Calculated properties

Y on the Zr site in ordered Hf0.5Zr0.5O2 (Pc) (polar orthorhombic phase, Hf and Zr in alternate (001) planes, charge +1, spin 1, about C1 symmetry, nucleus: O with 2 Hf at 2.06 to 2.34 Å, 1 Zr at 2.18 Å and 1 O at 2.34 Å, 2.93 Å from the atom with the most spin) was studied in PBEsol on HSE06 geometries (remark: a lower, rearranged state exists), where its ¹⁷O hyperfine coupling (Axx + Ayy + Azz)/3 equals -13.0 MHz, its anisotropic ¹⁷O hyperfine coupling constant b (A∥ = a + 2b) equals -23.5 MHz, its e²qQ/h for ¹⁷O equals -4.53 MHz and its spin-up minus spin-down electron count in the atom's Voronoi cell equals 0.333 electrons.